DFT results

Crystal & System & Functional & Remark & Result \\
\hline
dissociation of adsorbed H₂O into adsorbed OH and H on the Rh(111) surface precovered with 1.9 MeCp ligands per nm² & slab area 1.57 × 10⁻¹⁴ cm² per cell & harmonic transition-state theory on RPBE//rev-vdW-DF2 & - & log10 of the forward rate constant in s⁻¹ (200 °C) 2.4; log10 of the forward rate constant in s⁻¹ (300 °C) 4.0; log10 of the forward rate constant in s⁻¹ (400 °C) 5.1; log10 of the backward rate constant in s⁻¹ (300 °C, per site at unit coverages) 8.2; log10 of the reaction probability per collision from the gas (300 °C, if the layer doesn't block it) -9.4 \\
rutile GeO₂ (P42/mnm) doped with Sb on 4.17% of the Ge sites (1.5×10²¹ cm⁻³) & non-SOC calculation, ordered array of neutral impurities, host at its undoped r2SCAN lattice constants & DFT-r2SCAN & not checked against measurements; the Fermi level is uncertain & Fermi level above the conduction band edge 1.269 eV \\
elementary step cyclo[CH₂CH₂CH₂CH₂CH₂]* → cyclo[CH₂CH₂CH₂CH₂CH]* + H* on the Al/Ru-terminated RuAl(110) surface & - & harmonic transition-state theory on RPBE//rev-vdW-DF2 & - & log10 of the backward rate constant in s⁻¹ (300 °C, per site at unit coverages) 6.7; log10 of the reaction probability per collision from the gas (300 °C) -12.3 \\
amorphous In-Ga-Zn oxide (In:Ga:Zn = 2:1:3) & O atom (bonded to 1 In, 1 Ga and 1 Zn; 2.81 Å from the defect) at interstitial H (charge -1; as H on metal; nearest metals Ga at 1.6 Å, In at 2.1 Å, In at 2.9 Å, Zn at 3.4 Å and Ga at 3.7 Å) & HSE06 on r²SCAN geometries & such values missed their lab check; a learned potential made the glass; usually not the lowest form at this charge; includes a lasting rearrangement of the glass & quadrupole coupling C_Q of ¹⁷O 5.00 MHz \\